First-principles data

r2SCAN+U predicts that LiZn2CoMn2O8 [C2221] has a theoretical band gap with all the Li removed of 1.00 eV. r2SCAN+U predicts that LiNi3O4 [I41] (element: Li) has a theoretical band gap with all the Li removed of 0.27 eV.